Within PET-OMat-S (machine-learned potential), an atomically thin sheet of Ta4Te5S3 (remark: doubtful: the cell and its end members may not have kept one structure) is found to have a mixing enthalpy ΔH_mix with respect to TaS2 and TaTe2 in the same 2D structure of -9.599 meV per atom.

A sheet of Ta2Te3S was studied in PET-OMat-S (machine-learned potential) (remark: doubtful: the cell and its end members may not have kept one structure), where its mixing enthalpy ΔH_mix with respect to TaS2 and TaTe2 in the same 2D structure equals -7.761 meV per atom.